Simulation summary

Pb3SeTe2 (#59), (010)-oriented surface, d_slab = 6.4 Å by DFT-LDA (remark: doubtful: it includes the strain energy of another functional's geometry) -> E_surf 0.2 J/m^2
La2SbTe3 (#129), (100)-oriented surface, d_slab = 8.8 Å by DFT-LDA (remark: doubtful: it includes the strain energy of another functional's geometry) -> E_surf 0.8 J/m^2
ScNi4As2 (P42/mnm), (001) surface, 7.4 Å film by PET-MAD-S 1.6 (machine-learned potential) -> E_surf 1.7 J/m^2
NbCo5 (Cmmm), (100) surface, 3.6 Å film by r2SCAN meta-GGA -> E_surf 2.4 J/m^2
ScVO3 (#148), (11-20)-oriented surface, d_slab = 7.7 Å by r2SCAN meta-GGA -> E_surf 1.5 J/m^2
V7Pt (#139), (100)-oriented surface, d_slab = 6.3 Å by r2SCAN meta-GGA -> E_surf 2.9 J/m^2
MoNi2 (I4/mmm), (001) surface, 5.4 Å film by DFT-LDA (remark: doubtful: it includes the strain energy of another functional's geometry) -> E_surf 2.6 J/m^2
ZrNb3C2N2 (#123), (110)-oriented surface, d_slab = 11.1 Å by DFT (PBEsol) -> E_surf 1.5 J/m^2
ZrV2Ru3 (#123), (110)-oriented surface, d_slab = 4.2 Å by r2SCAN meta-GGA -> E_surf 2.4 J/m^2
Ba2PtAuAl4 (#38), (010)-oriented surface, d_slab = 10.7 Å by HSE06 hybrid DFT (remark: doubtful: it includes the strain energy of another functional's geometry) -> E_surf 1.1 J/m^2
WIrCo2 (#63), (001)-oriented surface, d_slab = 8.3 Å by r2SCAN meta-GGA -> E_surf 2.7 J/m^2
BaSrW2O8 (#119), (100)-oriented surface, d_slab = 11.8 Å by HSE06 hybrid DFT -> E_surf 0.3 J/m^2